Calculated properties

1. unsupported 6-cation-layer (001) slab cleaved from ferroelectric o-HfO2 (Pca21), polar axis c, 1×2 cell, with 2 × (OH⁻ added on the positive face and H⁺ added on the negative face), doped with 2 Lu for Hf and 1 O vacancy per 52 Å² cell, dopants in the outermost cation layer at the polarization's positive face: one-shot HSE06 on r2SCAN+rVV10 orbitals and geometries (remark: the same calculation in r2SCAN+rVV10 missed its lab check; includes a lasting rearrangement of the host) segregation energy from the film's middle (negative if favorable) 0.112 eV per Lu